DFT results

## Al$_2$CoY (Cmcm, #63), r2SCAN structure, axes a < c < b
r2SCAN + spin-orbit coupling + Boltzmann transport with a constant mean free path results
remark: the same calculation in r2SCAN missed its lab check
n$_H$(295 K) from the magnitude of the mean Hall coefficient: 5.65 ×10²² cm⁻³
Hall mobility at 295 K normalized to a 1 nm mean free path: 0.806 cm² V⁻¹ s⁻¹

## pyrite-type RhSe$_2$, r2SCAN structure
LAK + Boltzmann transport with a constant mean free path results
remark: the same calculation in r2SCAN missed its lab check
n$_H$(295 K) from the magnitude of the mean Hall coefficient: 2.62 ×10²² cm⁻³
Hall mobility at 295 K normalized to a 1 nm mean free path: 1.99 cm² V⁻¹ s⁻¹

## CaAu (Cmcm), r2SCAN structure, axes a < c < b
HSE06 + Boltzmann transport with a constant mean free path results
remark: the same calculation in r2SCAN missed its lab check
n$_H$(295 K) from the magnitude of the mean Hall coefficient: 19.6 ×10²² cm⁻³
Hall mobility at 295 K normalized to a 1 nm mean free path: 0.225 cm² V⁻¹ s⁻¹

## AlLuPt (Pnma, #62), r2SCAN structure, axes b < a < c
r2SCAN + spin-orbit coupling + Boltzmann transport with a constant mean free path results
remark: the same calculation in r2SCAN missed its lab check; the mean Hall coefficient's sign depends on the scattering that is assumed
n$_H$(295 K) from the magnitude of the mean Hall coefficient: 22.3 ×10²² cm⁻³
Hall mobility at 295 K normalized to a 1 nm mean free path: 0.137 cm² V⁻¹ s⁻¹

## B$_2$LuOs$_3$ (P6/mmm, #191), r2SCAN structure
PBEsol + Boltzmann transport with a constant mean free path results
remark: the same calculation in r2SCAN missed its lab check; the mean Hall coefficient's sign depends on the scattering that is assumed
n$_H$(295 K) from the magnitude of the mean Hall coefficient: 19.0 ×10²² cm⁻³
Hall mobility at 295 K normalized to a 1 nm mean free path: 0.267 cm² V⁻¹ s⁻¹

## Ta2Be17 (R-3m), r2SCAN structure
HSE06 + Boltzmann transport with a constant mean free path results
remark: the same calculation in r2SCAN missed its lab check
n$_H$(295 K) from the magnitude of the mean Hall coefficient: 2.12 ×10²² cm⁻³
Hall mobility at 295 K normalized to a 1 nm mean free path: 1.89 cm² V⁻¹ s⁻¹

## Co$_2$Si$_2$Zr (I4/mmm, #139), r2SCAN structure
PBEsol + Boltzmann transport with a constant mean free path results
remark: the same calculation in r2SCAN missed its lab check
n$_H$(295 K) from the magnitude of the mean Hall coefficient: 31.2 ×10²² cm⁻³
Hall mobility at 295 K normalized to a 1 nm mean free path: 0.163 cm² V⁻¹ s⁻¹

## Bi$_3$In$_5$ (I4/mcm, #140), r2SCAN structure
r2SCAN + Boltzmann transport with a constant mean free path results
remark: this method missed its lab check; without dispersion, so weakly bound layers or chains may lie too far apart; may not be converged; the bands' parts of the mean Hall coefficient nearly cancel, so unequal scattering could change even its sign
n$_H$(295 K) from the magnitude of the mean Hall coefficient: 2.77 ×10²² cm⁻³
Hall mobility at 295 K normalized to a 1 nm mean free path: 1.19 cm² V⁻¹ s⁻¹

## Ga$_3$Ta$_5$ (I4/mcm, #140), r2SCAN structure
r2SCAN + spin-orbit coupling + Boltzmann transport with a constant mean free path results
remark: the same calculation in r2SCAN missed its lab check; so anisotropic that a polycrystal's value can lie far from the mean
n$_H$(295 K) from the magnitude of the mean Hall coefficient: 1.34 ×10²² cm⁻³
Hall mobility at 295 K normalized to a 1 nm mean free path: 1.89 cm² V⁻¹ s⁻¹

## B2 AgSc, r2SCAN structure
HSE06 + Boltzmann transport with a constant mean free path results
remark: the same calculation in r2SCAN missed its lab check
n$_H$(295 K) from the magnitude of the mean Hall coefficient: 11.3 ×10²² cm⁻³
Hall mobility at 295 K normalized to a 1 nm mean free path: 0.589 cm² V⁻¹ s⁻¹

## BaPt (P6$_3$/mmc, #194), r2SCAN structure
LAK + Boltzmann transport with a constant mean free path results
remark: the same calculation in r2SCAN missed its lab check
n$_H$(295 K) from the magnitude of the mean Hall coefficient: 4.42 ×10²² cm⁻³
Hall mobility at 295 K normalized to a 1 nm mean free path: 0.300 cm² V⁻¹ s⁻¹

## NNi$_2$W$_3$ (P4$_1$32, #213), r2SCAN structure
r2SCAN + Boltzmann transport with a constant mean free path results
remark: this method missed its lab check; the bands' parts of the mean Hall coefficient nearly cancel, so unequal scattering could change even its sign
n$_H$(295 K) from the magnitude of the mean Hall coefficient: 2.42 ×10²² cm⁻³
Hall mobility at 295 K normalized to a 1 nm mean free path: 0.681 cm² V⁻¹ s⁻¹